Calculated properties

SevenNet-l3i5 (machine-learned potential) run on TiVC2 (R-3m) finished: cell volume per atom = 9.6 Å^3/atom